First-principles data

Crystal & Symmetry & System & Functional & Strain energy [meV/atom] & Tension-positive uniaxial stress [GPa] \\
\hline
In2PAs & Pmn21 & -1% uniaxial strain along [100] & GFN1-xTB (tight binding) & 0.478 & -0.542 \\